Computed values

- five-coordinate site of α-AlF₃(011̄2), reaction Al* + 3 F* + 2 Hhfac(g) → Al vacancy + AlF(hfac)2(g) + 2 HF(g) at a top Al atom (originally bonded to 5 F), 1.92 nm² cell: rev-vdW-DF2//r2SCAN+rVV10 (remark: r2SCAN+rVV10 missed its lab check on which materials etch) net reaction energy per atom removed 3.93 eV
- F-terminated α-Al₂O₃(0001) (15.3 F/nm²), reaction Al* + 3 F* + 2 SiI4(g) → Al vacancy + AlFI2(g) + 2 SiFI3(g) at a top Al atom (originally bonded to 3 O and 3 F), 1.37 nm² cell: RPBE//r2SCAN+rVV10 (remark: r2SCAN+rVV10 missed its lab check on which materials etch) net reaction energy per atom removed 2.04 eV